Simulation summary

Ba3SnO(110)/As2Se3(010) interface / r²SCAN+rVV10 with HSE06 band edges (remark: this method failed a lab check: a barrier's change between two metals on one substrate) / n-SBH 0.845 eV / p-SBH 1.12 eV
YMg(100)/tetragonal GeO2(100) interface / r²SCAN+rVV10 (remark: this method failed a lab check: work of separation) / W_sep 3.33 J m-2
Pt2Si(112)/K2O(111) interface / r²SCAN+rVV10 / smallest cross-interface atomic separation 3.20 Å / interface dipole potential step ΔV 3.29 eV
cubic ZrO2(111)/NiF2(100) interface / r²SCAN+rVV10 / W_sep 1.49 J m-2 / smallest cross-interface atomic separation 1.94 Å / interface dipole potential step ΔV -1.08 eV